DFT results

AuAgNb₁₀ [No. 12]
functional: vdW-DF2
remark: doubtful: it includes the strain energy of another functional's geometry
mixing enthalpy with respect to Cmmm Nb₅Ag and Cmmm Nb₅Au: -2.139 meV atom⁻¹